At the r2SCAN level, BaSrAu2Sn (space group Imm2) (Imm2 order with 47% unlike pairs) shows a crystallographic density D_x of 8.472 g/cm³, an avg. NN distance r_NN of 3.056 Å, a unit-cell parameter a of 6.418 Å, a lattice constant b of 14.38 Å and a lattice parameter c of 9.402 Å.

At the HISS level, ZrIrSi (space group P-62m, no. 189) shows a density of states within about 0.2 eV of the Fermi energy of 0.305 states/eV per atom.

At the PBEsol level, MoAg2Co (space group Cmcm, no. 63) shows a volume per atom of 14.8 Å^3/atom.

At the PET-OMat-S (machine-learned potential) level, Cd2SnPbPAs3 (space group P1, no. 1) (biaxial ε_∥ = +2%, (001) plane) shows a volume per atom of 30.0 Å^3/atom.

At the r2SCAN level, CuPt-ordered GaP0.5As0.5 (pressurized to 2 GPa) (remark: doubtful: differences from other cells or methods may come from unequal k-meshes, smearings or other settings) shows a lowest zone-center optical phonon frequency (negative if imaginary) of 74.20 cm⁻¹.

At the LDA level, LaMnSiN (space group P4/nmm) (-2.4% uniaxial strain along [001]) shows a density of states within about 0.2 eV of the Fermi energy of 0.422 states/eV per atom, a spin polarisation in the vicinity of the Fermi level of 28.15 %, a largest single-site spin moment (m_max) of 1.231 μ_B, a MCA energy (positive for easy-axis anisotropy) of 0.031 meV per atom, a volumetric magnetocrystalline anisotropy K_mc (positive for easy axis, negative for easy plane) of 0.342 MJ/m³ and an orbital moment of the most magnetic element of 0.038 μ_B.

At the PBEsol+DMFT level, RhCo2Ni (space group Pmm2, no. 25) (biaxial ε_∥ = +1.5%, (001) plane) shows a maximum long-time d-shell magnetic moment in the paramagnetic phase of 0.971 μ_B, a largest instantaneous d-shell moment m_inst of 1.694 μ_B and a quasiparticle mass enhancement of 2.285.

At the PBEsol level, Mg3BN3 (space group P63/mmc) shows an incompressibility of 106 GPa.